Simulation summary

formula, space group, system, theory, calculated VBM–CBM gap [eV]
NbWCN, Pmm2, -1.5% biaxial strain in the (010) plane, r2SCAN, 0.0
HT-LiCoO2, -, -, PBE0, 4.8